Simulation summary

10H-ZnS
functional: DD-r2SCANH with spin-orbit coupling
calculated electronic band gap: 3.92 eV
experiment: ZnS (phase not stated): band gap = 3.68 eV (300 K)